Calculated properties

Ag5AuZn6 [Immm] by r²SCAN → electrons per atom (filled shells, Ag 4d) 9.9, band centre from the Fermi level (filled shells, Ag 4d) -5.43 eV, electrons per atom (filled shells, Au 5d) 9.8, band centre from the Fermi level (filled shells, Au 5d) -5.23 eV, electrons per atom (filled shells, Zn 3d) 10, band centre from the Fermi level (filled shells, Zn 3d) -7.88 eV
NaLiMnSe2 [P3m1] by r²SCAN → electrons per atom (filled shells, Mn 3d) 5.4, band centre from the valence band top (filled shells, Mn 3d) -2.50 eV, electrons per atom (filled shells, Se 4p) 5.2, band centre from the valence band top (filled shells, Se 4p) -1.91 eV
monoclinic C12H8N2O4S [C2/c, #15] by r2SCAN+rVV10 → electrons per atom (filled shells, C 2p) 2.8, band centre from the valence band top (filled shells, C 2p) -5.09 eV, electrons per atom (filled shells, H 1s) 0.7, band centre from the valence band top (filled shells, H 1s) -6.15 eV, electrons per atom (filled shells, O 2p) 4.4, band centre from the valence band top (filled shells, O 2p) -3.84 eV
orthorhombic Ag3PF8 [C222, #21] by r2SCAN+rVV10 → electrons per atom (filled shells, Ag 4d) 9.9, band centre from the valence band top (filled shells, Ag 4d) -1.52 eV, electrons per atom (filled shells, P 3p) 0.8, band centre from the valence band top (filled shells, P 3p) -8.47 eV, electrons per atom (filled shells, F 2p) 5.6, band centre from the valence band top (filled shells, F 2p) -4.83 eV
orthorhombic tantalum vanadium molybdenum boride (TaVMo2B4) [Amm2, #38] by r²SCAN → electrons per atom (filled shells, B 2p) 2.5, band centre from the Fermi level (filled shells, B 2p) -5.16 eV
V2MoCr [F-43m] by r²SCAN → electrons per atom (filled shells, V 3d) 3.9, band centre from the Fermi level (filled shells, V 3d) -1.48 eV, electrons per atom (filled shells, Mo 4d) 5.4, band centre from the Fermi level (filled shells, Mo 4d) -2.40 eV, electrons per atom (filled shells, Cr 3d) 5.2, band centre from the Fermi level (filled shells, Cr 3d) -1.66 eV
BaCu2Se2 [Pnma] by r²SCAN → electrons per atom (filled shells, Ba 5p) 6.0, band centre from the valence band top (filled shells, Ba 5p) -13.54 eV, electrons per atom (filled shells, Cu 3d) 9.8, band centre from the valence band top (filled shells, Cu 3d) -2.30 eV, electrons per atom (filled shells, Se 4p) 5.2, band centre from the valence band top (filled shells, Se 4p) -3.67 eV
monoclinic barium palladium germanide (Ba3Pd4Ge2) [C2/m, #12] by r²SCAN → electrons per atom (filled shells, Ge 4p) 3.3, band centre from the Fermi level (filled shells, Ge 4p) -2.56 eV
Li2CoI4 [I-42m] by r2SCAN+U+rVV10 → electrons per atom (filled shells, Co 3d) 7.4, band centre from the valence band top (filled shells, Co 3d) -3.59 eV, electrons per atom (filled shells, I 5p) 5.6, band centre from the valence band top (filled shells, I 5p) -1.30 eV
monoclinic C11H15AgCl2N2O6S [P21, #4] by r2SCAN+rVV10 → electrons per atom (filled shells, Cl 3p) 5.0, band centre from the valence band top (filled shells, Cl 3p) -4.08 eV
rhombohedral Ca-Ir-Al compound Ca2IrAl3 [R-3m, #166] by r²SCAN → electrons per atom (filled shells, Ir 5d) 8.3, band centre from the Fermi level (filled shells, Ir 5d) -2.45 eV, electrons per atom (filled shells, Al 3p) 2.6, band centre from the Fermi level (filled shells, Al 3p) -2.83 eV
C13H14CoN2O8S2 [P-1] by r2SCAN+rVV10 → electrons per atom (filled shells, C 2p) 2.7, band centre from the valence band top (filled shells, C 2p) -5.65 eV, electrons per atom (filled shells, O 2p) 4.9, band centre from the valence band top (filled shells, O 2p) -4.68 eV, electrons per atom (filled shells, S 3p) 1.4, band centre from the valence band top (filled shells, S 3p) -7.85 eV
Cs3Rb2NpO6 [C2/m] by r²SCAN → electrons per atom (filled shells, Cs 5p) 5.9, band centre from the valence band top (filled shells, Cs 5p) -7.90 eV, electrons per atom (filled shells, Rb 4p) 6.0, band centre from the valence band top (filled shells, Rb 4p) -9.81 eV, electrons per atom (filled shells, Np 6d) 1.8, band centre from the valence band top (filled shells, Np 6d) -2.53 eV
monoclinic Ba8Ge2P [C2/m, #12] by r²SCAN → electrons per atom (filled shells, P 3p) 4.9, band centre from the Fermi level (filled shells, P 3p) -2.15 eV
Sr2NiNbO6 [I4/m] by r2SCAN+U → electrons per atom (filled shells, Ni 3d) 8.0, band centre from the Fermi level (filled shells, Ni 3d) -3.64 eV, electrons per atom (filled shells, Nb 4d) 2.6, band centre from the Fermi level (filled shells, Nb 4d) -4.12 eV, electrons per atom (filled shells, O 2p) 5.1, band centre from the Fermi level (filled shells, O 2p) -2.64 eV
Y12Co6Ge [Im-3] by r²SCAN → electrons per atom (filled shells, Y 4d) 2.1, band centre from the Fermi level (filled shells, Y 4d) -1.51 eV, electrons per atom (filled shells, Co 3d) 7.9, band centre from the Fermi level (filled shells, Co 3d) -1.77 eV, electrons per atom (filled shells, Ge 4s) 1.5, band centre from the Fermi level (filled shells, Ge 4s) -8.16 eV